Calculated properties

At the DFT (PBEsol) level, a Zr_V center (site 3 of 5) in Mo2V9 (space group C2/m) (3.7% Zr doping) shows an electronic DOS in a window of about ±0.4 eV centered on the Fermi energy of 1.327 states/eV per atom.

According to BEEF-vdW, a Cd_Nb center (3-fold site) in AlNb4C3 MAX phase (12.5% Cd doping) has an electronic DOS in a window of about ±0.4 eV centered on the Fermi energy of 0.318 states/eV per atom.

At the r²SCAN+SOC level, Bi3Pd8Sr4Sb (space group Fmm2) shows an electronic DOS in a window of about ±0.4 eV centered on the Fermi energy of 0.446 states/eV per atom.

At the DFT (r2SCAN) level, InZrHfMg (space group Pmmm) shows an electronic DOS in a window of about ±0.4 eV centered on the Fermi energy of 0.759 states/eV per atom and a ΔH_mix relative to MgZr2In (P4/mmm) and MgHf2In (P4/mmm) of -2.980 meV atom⁻¹.

At the GAM level, L12 Pd3Fe shows an electronic DOS in a window of about ±0.4 eV centered on the Fermi energy of 1.014 states/eV per atom, a spin polarization P close to the Fermi level of -59.06 %, a largest atomic spin magnetic moment of 3.473 μ_B, a magnetocrystalline anisotropy energy (positive for an easy axis) of 0.000 meV atom⁻¹, a MAE density (easy axis if positive) of 0.000 MJ/m³ and an orbital contribution to the magnetic moment of the most magnetic element of 0.082 μ_B. Experimentally, it has an ordered moment of 3.1 μB (Cu3Au type, for Fe, atomically ordered, neutron diffraction).

At the rev-vdW-DF2 level, Ti2ZrHfTe8 (space group C2/m) (remark: doubtful) shows an electronic DOS in a window of about ±0.4 eV centered on the Fermi energy of 0.442 states/eV per atom.

According to DFT (LDA), a Rh_Co center (site 2 of 3) in Co5Ir2 (space group R-3m) (20% Rh doping) has an electronic DOS in a window of about ±0.4 eV centered on the Fermi energy of 1.471 states/eV per atom, a spin polarization P close to the Fermi level of -10.74 %, a total magnetization of the cell of 5.798 μ_B and a largest atomic spin magnetic moment of 1.470 μ_B.

According to v2-sregTM, a Va_Rh⁰ center (next to 8 Rh and 4 Sn) in SnRh6W (space group P4/mmm) (calculated in a cell of 32 atoms) has an electronic DOS in a window of about ±0.4 eV centered on the Fermi energy of 0.672 states/eV per atom.